Simulation summary

When interstitial Hf diffusion in zinc blende indium(III) phosphide (path: the lowest for long-range travel, charge +4) is calculated with DFT-HSE06, the activation energy for migration is 2.57 eV.
When the gas-phase reaction Ru(CO)4(OH2) → Ru(CO)4 + H2O is calculated with PBE0-D3(BJ) (remark: this method missed its lab check), the BDE at 298 K is 27.3 kJ mol⁻¹.
We ran LAK on r2SCAN geometries on an In atom (with a share of the trapped electrons; neighbours O at 2.13, 2.15, 2.23 and 2.28 Å; nearest metal Zn at 2.61 Å; 4.44 Å from the defect) at interstitial H (charge -1; as a hydroxyl; nearest metals Zn at 2.3 Å, In at 2.5 Å, Zn at 2.5 Å, Zn at 2.7 Å and In at 3.0 Å) in amorphous indium-zinc oxide (1:1 In:Zn) (remark: such values missed their lab check, which had only other elements; a learned potential made the glass; it may ionize in a larger cell; metals trap two of the electrons, and in HSE06 such forms are almost never as stable as charge +1; includes a lasting rearrangement of the glass) and found that its ¹¹⁵In nuclear quadrupole coupling constant (C_Q) is 267 MHz and its asymmetry ηQ of the quadrupole coupling tensor is 0.73.
We ran r2SCAN on r2SCAN+rVV10 geometries on a C atom (in C5H7CuO2; bonded to 3 H and C; one of 2 alike) of the adsorbed product of the step Si-H* + Cu(acac)2 → Si-Cu(acac)* + Hacac on Si(100)-(2×1), with one H on each dimer atom (coverage 0.85 per nm²) (remark: the product may have lower forms) and found that its net Bader charge of the carbon atom in the ground state is -0.05 e, its final-state partial charge on C from Bader analysis, including the charge of the core hole is -1.15 e and its increase in the adsorbate's Bader electron population with the core hole (an overestimate of the charge transfer) is 0.19.
We ran DFT-HSE06 on interstitial Ar in MgZnO2 in Pmc21 (an ordered alloy) and found that its nearest-neighbour Ar–Mg distance, charge state 0 is 2.23 Å.
We ran PW6B95-D3(BJ)//ωB97X-D3(BJ) on the product-side complex on the gas-phase ligand-exchange pathway from TiHBr3 + SiH4 to TiH2Br2 + SiH3Br (singlet) (remark: not checked against measurements) and found that its enthalpy relative to the separated reactants at 298 K is 75.1 kJ mol⁻¹.
When one impact of a neutral 25 eV Ar atom on fluorinated monoclinic HfO2(-111), with 18.3 F per nm², after adding 3.1 HF per nm² (incident along the normal, aimed at a point 0.1 Å from the highest Hf atom, on a line that passes 0.82 Å from F 1.7 Å above the top and 0.10 Å from Hf at the top, slab at 0 K, depths below the host's highest atom, negative above it) is calculated with r2SCAN molecular dynamics (remark: one trajectory, not a mean), the projectile depth after 53 fs is -1.62 Å, the projectile depth after 64.9 fs is -1.77 Å, the projectile depth after 76.9 fs is -1.97 Å and the projectile depth after 88.9 fs is -2.17 Å.
We ran PBEsol on HSE06 geometries on the La-Ga pair (La_Zr–Ga_Hf) in ordered Hf0.5Zr0.5O2 in Pc, #7 (polar orthorhombic phase, Hf and Zr in alternate (001) planes, charge -1, spin 1/2, about C1 symmetry, nucleus: Ga with 5 O at 1.89 to 2.10 Å, part of the defect, 2.69 Å from the atom with the most spin) (remark: this charge is never the stable one; the isotropic part lacks core polarization) and found that its A_iso(⁶⁹Ga) is -24.4 MHz and its dipolar hyperfine coupling T(⁶⁹Ga) (A∥ = A_iso + 2T) is 0.68 MHz.
We ran rev-vdW-DF2 on the transition state for diffusion of B into the Si-terminated C49-TiSi2(021) surface (axes a < c < b, 1.2 B atoms/nm², between its most stable site on the surface and that up to 2.37 Å deep) (remark: the real surface would probably be partly covered by its own adatoms; the saddle leads to a state with a displaced host atom) and found that its vibrational wavenumber of B in the frozen host (lower of two modes normal to the path) is 425 cm^-1 and its vibrational wavenumber of B in the frozen host (upper of two modes normal to the path) is 475 cm^-1.
We ran PBEsol on HSE06 geometries on the F-Al pair (F_O–Al_Zr) in monoclinic zirconium oxide (charge +1, spin 1/2, on the O site with 3 Zr at a mean 2.09 Å, about C1 symmetry, nucleus: Zr with 7 O at 2.03 to 2.32 Å, 2.13 Å from the atom with the most spin) (remark: a lower, rearranged state exists) and found that its ⁹¹Zr nuclear quadrupole coupling constant (NQCC) is -28.7 MHz and its atomic spin population (Voronoi partitioning) is -0.012 electrons.
When the reaction CH2C(CH2)N* → CH2C(CH)N* + H* on Al/Cu-terminated η2-CuAl(001) (axes b < c < a) is calculated with rev-vdW-DF2, the length of the breaking C-H bond in the transition state is 1.88 Å, the absolute value of the transition-state imaginary frequency, frozen slab is 902 cm^-1, the net Bader charge of the adsorbate at the transition state is -2.59 e and the zero-point energy contribution to the forward activation barrier is -0.18 eV.
When the reaction SiCl3OCH(CH2N(CH3)2)(CH3)* → dmap* + SiCl3* on Ni/Si-terminated NiSi(010) (axes b < a < c) (dmap: 1-dimethylamino-2-propoxide) is calculated with harmonic transition-state theory on r2SCAN+rVV10//rev-vdW-DF2 (remark: the same calculation in rev-vdW-DF2 missed its lab check on barriers; the surface itself rearranges; it probably has a faster way to split; only an estimate, as no saddle converged), the log10(kf/s⁻¹) at 200 °C is 2.4, the log10(kf/s⁻¹) at 300 °C is 4.1, the log10(kf/s⁻¹) at 400 °C is 5.3, the common logarithm of the rate constant of the back reaction in s⁻¹ per site, at 300 °C and unit coverages is -5.7 and the log10 of the reaction probability per incident gas molecule at 300 °C is -0.9.
We ran r2SCAN ΔSCF on r2SCAN+rVV10 geometries on a C atom (bonded to 2 H, C and S) of intact adsorbed EtSH on bare 4H-SiC(11-20) (coverage 0.93 per nm²) (remark: not checked against measurements; at best metastable, as a reacted form is lower) and found that its initial-state part of the C 1s shift (relative to C bonded to 2 H, C and S in gaseous EtSH) is 1.52 eV.
When one impact of a neutral 35 eV Ar atom on a-Si3N4 with F and NH (rearranged structure) (incident along the normal, on a line that passes 1.77 Å from H 0.7 Å above the top and 1.30 Å from N at the top, slab at 0 K, depths below the host's highest atom, negative above it) is calculated with r2SCAN molecular dynamics (remark: one trajectory, not a mean; a learned potential made the glass), the net potential-energy increase ΔEp after 30.6 fs is 16.68 eV, the net potential-energy increase ΔEp after 45 fs is 18.66 eV, the net potential-energy increase ΔEp after 78.8 fs is 21.24 eV, the net potential-energy increase ΔEp after 118.1 fs is 18.05 eV, the net potential-energy increase ΔEp after 170.9 fs is 16.56 eV and the net potential-energy increase ΔEp after 205.9 fs is 15.53 eV.
When the nitrogen–vacancy centre (V_C–N_C) in carbon (C) in Fd-3m, #227 (net spin 1 μB at charge 0 and 2 μB at charge -1) is calculated with DD-r2SCAN (remark: may be a broken-symmetry spin state; such values missed their lab check), the 0 K emission peak width (FWHM) for capture of a CBM electron by the 0 charge state is 0.22 eV and the 0 K emission peak width (FWHM) for capture of a VBM hole by the -1 charge state is 0.25 eV.
When polar o-phase Hf0.5Zr0.5O2 (Pca2_1) doped with Sr on 3.12% of cation sites, with 1.56% of the O sites vacant for charge compensation and a further 1.56% vacant uncompensated (stress-free, one quasi-random Zr16Hf15SrO62 cell) is calculated with r2SCAN+rVV10, the cell volume per cation is 33.71 Å^3 and the mean polar off-site displacement of the anion sublattice from fluorite is 0.271 Å.
When a Ga atom (with a share of the trapped electrons; neighbours O at 1.88, 1.94 and 1.96 Å; nearest metal Ga at 2.59 Å; 1.41 Å from the defect) at an O vacancy (charge 0; the missing O was bonded to 3 Ga and 1 Zn; nearest metals Ga at 1.4 Å, Ga at 1.8 Å, Ga at 2.4 Å, Zn at 2.5 Å and Ga at 3.7 Å) in amorphous In-Ga-Zn-O (In:Ga:Zn = 1:4:1) is calculated with DFT-r2SCAN (remark: not checked against measurements; a learned potential made the glass; with the core hole its sign may differ), the initial-state gallium 1s core-electron binding energy minus its mean value in the film without defects is -0.20 eV and the ΔEB(Ga 1s, initial state) with respect to the same site in the defect-free cell is -0.12 eV.
We ran ωB97M-V/SMD//B3LYP-D4 on H2PO4⁻ attack on SiF3-OH in aqueous solution with Si–O bond cleavage (3 further explicit waters, etchant at 1 mol/L, associative path) (remark: this method missed its lab check) and found that its ΔEel(separated reactants → reactant complex) is -48.4 kJ mol⁻¹, its TS1 electronic energy relative to the free reactants (Si-O bond forms) is -41.5 kJ mol⁻¹, its electronic energy of formation of the first intermediate (adduct) from the isolated reactants is -80.9 kJ mol⁻¹, its electronic energy of TS2 (H transfer) relative to the separated reactants is -45.9 kJ mol⁻¹, its ΔE_elec of INT2 (adduct) vs. separated reactants is -56.9 kJ mol⁻¹ and its electronic energy of TS3 (Si-O bond cleavage) relative to the separated reactants is -33.0 kJ mol⁻¹.
We ran binary-encounter-Bethe (BEB) theory on G0W0 levels//ωB97X-D3(BJ) on gaseous Pd(hfac) (name: (hexafluoroacetylacetonato)palladium) (remark: not checked against measurements) and found that its maximum total EI cross section is 24.6 Å² and its electron ionization (EI) cross-section peak energy is 100 eV.
We ran DFT-r2SCAN on an In atom (bonded to 6 O; 3.65 Å from the defect) at interstitial H (charge -1; as H on metal; nearest metals Zn at 1.6 Å, Zn at 2.4 Å, Zn at 2.4 Å, Zn at 2.7 Å and Zn at 3.2 Å) in amorphous In-Zn oxide (In:Zn = 1:3) (remark: not checked against measurements; a learned potential made the glass; usually not the lowest form at this charge; includes a lasting rearrangement of the glass; without the cell's charged background, about 0.2 eV higher per unit of positive charge; with the core hole its sign may differ) and found that its initial-state indium 1s core-electron binding energy minus its mean value in the film without defects is 0.18 eV and its ΔEB(In 1s, initial state) with respect to the same site in the defect-free cell is -0.03 eV.
When Re migration by the vacancy mechanism in CuAl2 in I4/mcm (on Al's site, paired with a vacancy of Al) is calculated with DFT-r2SCAN (remark: not checked against measurements), the impurity–vacancy binding energy (positive if attractive) is 0.11 eV.
We ran r2SCAN+rVV10 on ZrO2 (polar orthorhombic Pca2₁) doped with Lu on 6.25% of the cation sublattice and charge-balanced by vacancies on 1.56% of O sites ((111) film at -2% biaxial strain, one quasi-random Zr30Lu2O63 cell, uniform polarization reversal with the polar and spacer layers swapping roles) (remark: not checked against measurements) and found that its polarization reversal barrier is 33.6 meV per formula unit, its ΔE between final and initial polarization states, E_final − E_initial, with dopants kept on their original sites is 16.8 meV per formula unit, its Ps = ΔP/2 along the c axis is 53.3 μC/cm2 and its spontaneous polarization along the film normal is 31.7 μC/cm2.
We ran rev-vdW-DF2 on the reaction CoCp(CO)2* → Co(cyclo[CCHCHCHCH])(CO)2* + H* on Co/Si-terminated CoSi(100) precovered with 6.4 Cl per nm² (1.56 nm² cell) (remark: this method missed its lab check on clean surfaces' barriers; the surface itself rearranges; the layer rearranges into a higher form than its reference, and a lower one may exist) and found that its activation barrier relative to the adsorbed reactant is 0.78 eV.
We ran PBE0-D3(BJ) on r2SCAN+rVV10 geometries on one triplet O2 molecule in amorphous SnO2 (at one cell's lowest site, centred 1.28 Å from the nearest atom of the undisturbed glass, closest contact O to O 2.34 Å) (remark: not checked against measurements; a learned potential made the glass; bonds of the glass change; the search can miss sites where the gas takes an electron or reacts) and found that its E(host + dissolved gas) − E(host) − E(free gas) is 1.25 eV.